DFT results

r2SCAN ΔSCF on r2SCAN+rVV10 geometries predicts that an N atom (in C9H16HfN2; bonded to 2 C and Hf; accepting an H bond from O) of the adsorbed product of the step O-Hf(C5H5)(NMe2)2* + H → O-Hf(C5H5)(NMe2)(NMeCH2)* + H2 (earlier: HfCp(NMe2)3 binds at O-H and loses NMe2 as HNMe2) on OH-terminated α-cristobalite SiO$_{2}$(101) bearing 4.9 single Si–OH groups per square nanometer (coverage 0.61 per nm²) (remark: its lab check passed, but had no case like this; the product may have lower forms) has a N 1s BE (vs. E$_{vac}$ of the adsorbate-free surface, one-point calibration to experiment) of 403.51 eV. LAK on r2SCAN geometries predicts that an O atom (bonded to 2 In and 1 Ga at 1.82 to 2.18 Å) (the lower in coupling of 2 such) in InGaZnO$_{4}$ quenched into the amorphous state at 270 K ps⁻¹ (defect-free, quenched sample 3) (remark: such values missed their lab check; a learned potential made the glass) has a C_Q(¹⁷O) of 4.18 MHz. DFT-HSE06 gives the $\mathrm{V_{Zn}}$-$\mathrm{Al_{Zn}}$ associate in B4 zinc oxide (charge 0, spin 1/2, about C1 symmetry, nucleus: O with 3 Zn at 2.00 to 2.01 Å, with the most spin) a net p-electron spin within the atom's projector augmented-wave sphere of 0.688 electrons. DFT-r2SCAN predicts that an O atom (bonded to 4 In at 2.15 to 2.19 Å) in amorphous In-Ga-Zn oxide (In:Ga:Zn = 4:1:1) (defect-free, quenched sample 4) (remark: such values missed their lab check; a learned potential made the glass) has a C_Q(¹⁷O) of 1.34 MHz and a η$_{Q}$ of 0.58. DFT-PBEsol gives a $\mathrm{H_{i}}$ center in Ag (silver) in Fm$\bar{3}$m, cubic (remark: not checked against measurements) a formation energy relative to the most stable H site of 0.00 eV. PBEsol + Landauer transport predicts that Σ11 (113)[1$\bar{1}$0] symmetric tilt grain boundary of CaF2-structured CoSi$_{2}$ with substitutional Sn on Co sites (2.13 solute atoms per nm²) (remark: the same calculation in r2SCAN missed its lab check on pure metals' clean boundaries; may not be converged) has an increase in resistance-area product over the clean boundary of 0.47 fΩ m², an area-specific resistance of 2.35 fΩ m², a mean reflection coefficient for electrons of 65.5 % and an area-normalized Landauer conductance of 0.2792 ×10¹⁵ S/m². transition-state theory on r2SCAN+rVV10 predicts that (ethylcyclopentadienyl)(pyrrolyl)ruthenium adsorbed on a full inhibitor layer of acetylacetone (enol) (bound by Hacac → C5H7O2* + ½ H2; 2.5 per nm²) on bare Ru(0001) (1.57 nm² cell) (remark: not checked against measurements; with estimated vibrations) has an activation energy for molecular desorption from the Arrhenius equation at 250 °C of 0.82 eV, a base-10 logarithm of the Arrhenius A factor for non-dissociative desorption in s⁻¹ at 250 °C of 18.0, a lg(k$_{des}$/s⁻¹), molecular desorption, T = 150 °C of 8.2, a lg(k$_{des}$/s⁻¹), molecular desorption, T = 250 °C of 10.1 and a lg(k$_{des}$/s⁻¹), molecular desorption, T = 350 °C of 11.3. rev-vdW-DF2 gives an ordered monolayer of the phosphonic acid C18H39O3P (R-PO(OH)2 → RPO3H* + ½ H2, R = octadecyl) on adsorbate-free Mo(110) surface (3.58 molecules per nm², 1 per cell) a number of gauche defects in the tails of 0 per cell, an average number of bonds formed with the substrate of 3 per molecule and an average O(molecule)–Mo(surface) bond distance of 2.24 Å. r2SCAN+rVV10 gives polar orthorhombic (Pca21) HfO$_{2}$ with Sc on 3.12% of the cation sites and F on 1.56% of the anion sites (stress-free, one quasi-random Hf31ScO63F cell, single domain, axis 1 the long one and 3 along the polarization as counted from fluorite) (remark: not checked against measurements) an elastic constant C$_{44}$ of 97 GPa, an elastic constant C$_{55}$ of 98 GPa and an elastic constant C$_{66}$ of 139 GPa. r2SCAN+rVV10 predicts that the removal of one surface atom as Ni(g) on initially bare Ni(111), after adsorbing 1.6 S per nm² (0.62 nm² cell) (remark: not checked against measurements; an upper bound; its electronic state is in doubt) has a removal energy at the easiest site found, with any ligands taken from the surface of 5.87 eV. DD-r2SCAN gives vanadium (V, which isn't a vacancy) on In's site in bixbyite In2O3 in Ia-3 (in its lowest form at each charge) (remark: not checked against measurements) a trap level E$_{t}$ − E$_{v}$ (+/0) of 2.57 eV, a ∂(ε(+1/0) − E$_{VBM}$)/∂P of 12 meV/GPa and a d(E$_{C}$ − E$_{T}$)/dp, +1/0 level of 23 meV/GPa. ωB97X-D3(BJ) gives gaseous Fe(NO)⁻ (triplet, anion of: nitrosyliron) a harmonic frequency ω_1 (of 4 modes, lowest first) of 108 cm-1, a harmonic frequency ω_2 (of 4 modes, lowest first) of 111 cm-1, a harmonic frequency ω_3 (of 4 modes, lowest first) of 391 cm-1 and a harmonic frequency ω_4 (of 4 modes, lowest first) of 1721 cm-1. transition-state theory on r2SCAN+rVV10 predicts that the reaction Ru(EtCp)2 → C14H17Ru* + H* (by C-H scission; Ru(EtCp)2 = bis(ethylcyclopentadienyl)ruthenium) at a full inhibitor layer of aniline (bound by aniline → C6H6N* + ½ H2; 5.4 per nm²), less one molecule per cell, on Cu(111) (clean surface) (1.48 nm² cell, gas at 10 Pa) (remark: not checked against measurements; assumes that the H is carried off; with estimated vibrations) has a log10(r$_{net}$ / s⁻¹) per site at 150 °C, competing reactions neglected of -17.5, a log10(r$_{net}$ / s⁻¹) per site at 250 °C, competing reactions neglected of -14.3 and a log10(r$_{net}$ / s⁻¹) per site at 350 °C, competing reactions neglected of -12.1. PBE0-D3(BJ)/SMD//B3LYP-D4 with no outer waters gives the aqueous conversion of [HfCl2(OH)3(H2O)]⁻ (octahedral, singlet) to [HfCl2(OH)3(H2O)2]⁻ (pentagonal bipyramidal, singlet) (balanced by liquid water) (remark: not checked against measurements) a Gibbs energy change under standard-state conditions at 25 °C of 37.5 kJ/mol. HSE06 (partly with r2SCAN force constants) + T-matrix and Boltzmann transport gives a $\mathrm{Ca_{Si}}$ center in zincblende silicon carbide (charge +1, 3 unpaired electrons, no free-carrier scattering, 1e20 defects/cm³) (remark: the same calculation in r2SCAN missed its lab check on dopants that give free carriers; the defect's scattering is probably a little low; leaves out scattering by the defect's spin or reorientation; may not be converged in the phonon mesh; from a small supercell, whose images affect the defect strongly) a κ$_{ph}$ at T = 200 K of 193 W m⁻¹ K⁻¹, a κ$_{ph}$ at T = 400 K of 138 W m⁻¹ K⁻¹ and a κ$_{ph}$ at T = 600 K of 107 W m⁻¹ K⁻¹. CCSD(T)//ωB97X-D3(BJ) gives the gas-phase dissociative electron attachment e⁻ + B(iPr)Cl2 → BCl2 + iPr⁻ (remark: not checked against measurements) a 0 K thermochemical threshold energy of 4.47 eV. optB88-vdW on rev-vdW-DF2 geometries predicts that an ordered monolayer of the amine C18H39N (R-NH2 → RNH2*, R = octadecyl) on clean monoclinic ZrO$_{2}$($\bar{1}$11) (2.25 molecules per nm², 1 per cell) (remark: not checked against measurements) has a monolayer formation energy per molecule from the uncoated substrate and the vapor (negative values favorable) of -3.45 eV. DFT-r2SCAN predicts that a-HfO$_{2}$/a-InGa$_{3}$Zn$_{2}$O$_{8}$ interface with a nearby oxygen vacancy (0.2 Å into the amorphous HfO2 from interface 1) (remark: one site in one model; one charge is only metastable; includes a wider rearrangement of the stack; a lower structure may be missing; the same calculation in HSE06 missed its lab check) has a thermodynamic transition level ε(+2/0) relative to the valence band maximum of amorphous InGa$_{3}$Zn$_{2}$O$_{8}$ of 2.97 eV. CCSD(T)//ωB97X-D3(BJ) gives dissociative electron ionisation of an isolated WOCl molecule into WO⁺, atomic chlorine and 2 outgoing electrons (remark: not checked against measurements; some of this molecule's thresholds have a large triples correction) a 0 K thermochemical threshold energy of 12.32 eV. PBE0-D3(BJ)/SMD//B3LYP-D4 predicts that the cleavage of the Si–O bond by aqueous F⁻ in the Si(OH)F$_{2}$-OSi(OH)$_{3}$ cluster model of SiO$_{2}$ (3 further explicit waters, etchant at 1 mol/L, associative path) (remark: this method missed its lab check) has a maximum Gibbs energy rise from the reactants or any minimum to a later transition state at 25 °C of 70.6 kJ/mol and a log10 of the Eyring rate constant per bond (s⁻¹) at 25 °C and 1 M etchant of 0.4. rev-vdW-DF2 predicts that a single Si-for-Sc substitution 0.2 Å under the mixed Al–Sc termination of Al$_{3}$Sc(111) (remark: this method missed its lab check on pure metals) has a substitution energy of Si for Sc relative to bulk Si and bulk Sc of 2.29 eV and an E$_{seg}$ (vs. equivalent site 4.9 Å deep, negative when this site is preferred) of -0.82 eV. r2SCAN-D4/SMD//B3LYP-D4 with 12 explicit outer waters gives the ligand exchange reaction [RuO(H$_{2}$O)$_{5}$]²⁺ + NH$_{3}$ → [RuO(NH$_{3}$)(H$_{2}$O)$_{4}$]²⁺ + H$_{2}$O in water (remark: not checked against measurements, and ωB97M-V/SMD's mean absolute error on binding constants is 1.8 log units) a log_10 K (25 °C) of 8.8. a collision-limit estimate on ωB97M(2)//PBE0-D3(BJ) with Lindemann falloff predicts that the gas-phase reaction WOI3 → WOI2 + I (remark: not checked against measurements) has an upper-limit log10 k (k in s⁻¹) at 300 °C with 100 Pa of N$_{2}$ as bath gas of -7.6. RPBE//rev-vdW-DF2 gives MnP-type tungsten phosphide (remark: not checked against measurements) a harmonic Gibbs free energy of formation at 200 °C from solid W and black phosphorus of -0.346 eV/atom, a harmonic Gibbs free energy of formation at 300 °C from solid W and black phosphorus of -0.344 eV/atom and a harmonic Gibbs free energy of formation at 400 °C from solid W and black phosphorus of -0.341 eV/atom. scalar-relativistic r2SCAN predicts that a single gas-phase pair of neutral Ti and Y atoms (lowest electronic state found, classical scattering by the repulsive part of the potential, by centre-of-mass energy) (remark: not checked against measurements) has a diffusion cross section at 100 eV of 4.00 Å², a diffusion cross section at 300 eV of 2.47 Å², a diffusion cross section at 1000 eV of 1.30 Å² and a diffusion cross section at 3000 eV of 0.637 Å². DFT-r2SCAN predicts that a $\mathrm{K_{i}}$ center in hexagonal lanthana in P$\bar{3}$m1, trigonal (in the lowest form on its migration path) (remark: not checked against measurements) has a defect relaxation volume in charge state +1 at E$_{F}$ = E$_{VBM}$ of 13.4 Å³ and a relaxation volume (charge state +1, electron reservoir at the CBM) of 13.7 Å³. r2SCAN+rVV10 predicts that a free-standing (110) film of 8 cation layers cut from cubic (fluorite, Fm-3m) CeO2 (with 4 H2O taken up on each face per 42 Å² cell) (remark: not checked against measurements) has a relative change in interlayer spacing from the bulk value for cation layers 1 and 2 (layer 1 at the surface, mean of the two faces) of 2.3 %, a relative change in interlayer spacing from the bulk value for cation layers 2 and 3 (layer 1 at the surface, mean of the two faces) of -1.2 %, a relative change in interlayer spacing from the bulk value for cation layers 3 and 4 (layer 1 at the surface, mean of the two faces) of 1.0 % and a relative change in interlayer spacing from the bulk value for cation layers 4 and 5 (layer 1 at the surface, mean of the two faces) of -0.6 %. DFT (LDA) predicts that Zn-substituted m-phase ZrO$_{2}$ (P21/c) with a Zn cation fraction of 9.38% and a compensating O-vacancy fraction of 4.69% (stress-free, one quasi-random Zr29Zn3O61 cell) (remark: not checked against measurements) has a total energy relative to the ferroelectric orthorhombic phase (Pca21) of -32.8 meV per formula unit. r2SCAN + transition-state theory with r2SCAN vibrations gives RhSi (rhodium silicide) in Pnma, orthorhombic (0.2 at.% excess Si) (remark: this method missed its lab check on diffusion in compounds; a lower path may exist) an activation energy for net-transport (not tracer) diffusion of Rh along the a axis at 300 °C of 3.03 eV, a log10 D_Rh (cm²/s) at 100 °C, ∥ a, net transport, not tracer of -44.7, a log10 D_Rh (cm²/s) at 300 °C, ∥ a, net transport, not tracer of -30.8, a log10 D_Rh (cm²/s) at 400 °C, ∥ a, net transport, not tracer of -26.7, a D$_{0}$ of Rh along the a axis for net transport (not tracer diffusion) of 7e-05 cm²/s and an activation volume for net-transport (non-tracer) diffusion of Rh along the a axis of 1.15 atomic volumes. DFT-HSE06 predicts that interstitial Ir in monoclinic HfO2 in P21/c (net spin 1 μB at charge 0 and 0 μB at charge -1, in a metastable form at charge -1) (remark: one charge is never the lowest (negative U); the host also self-traps holes; such values missed their lab check) has a free-to-bound emission linewidth at 0 K (hole capture in charge state -1) of 0.49 eV. HISS predicts that H at an interstitial site in amorphous In-Ga-Zn oxide (In:Ga:Zn = 2:2:1 at. ratio) (168-atom sample no. 5) (remark: a learned potential made the glass; the activation energy is too high, to judge by measurements) has a long-range E$_{m}$ from the lowest-energy site in the +1 charge state of 1.54 eV. DFT-HSE06 gives F at an interstitial site in amorphous In-Ga-Zn oxide (In:Ga:Zn = 3:2:1 at. ratio) (at a site where it rests at charge -1 as a fluoride ion, with F bonded to Zn at 2.09 Å, In at 2.15 Å, In at 2.34 Å, Fermi level at the conduction band minimum, against ½F2) (remark: a learned potential made the glass; not checked against measurements; one site in one model) a defect formation energy E^f[X^q] for q = -1 of -3.09 eV.